Compound & Case & Method & Remark & C_Q (e²qQ/h) of ¹⁷O [MHz] & EFG asymmetry parameter η \\
\hline
low-density amorphous InGaZnO$_4$ (5.24 g/cm³) & O atom (bonded to 1 In, 1 Ga and 2 Zn at 1.83 to 2.17 Å), pristine, quenched model 2 & DFT-r2SCAN & such values missed their lab check; a learned potential made the glass; the sign means little, as η is near 1 & 3.17 & 0.93 \\